DD-RSH-CAM run on gallium nitride (GaN), hydrogen at the nitrogen position (HN) finished: dNN(H–Ga) at q = +2 = 2.07 Å, off-center displacement of H (charge state +2) = 0.07 Å, dNN(H–Ga) at q = 0 = 1.65 Å, off-center displacement of H (charge state 0) = 1.19 Å